Crystal & Space group & Case & Method & Calculated min. direct gap [eV] & lab value \\
\hline
Cu2CdSiS4 & Pmn21 & on the r2SCAN structure & HSE06 & 2.34 & band gap = 2.45 eV (orthorhombic) \\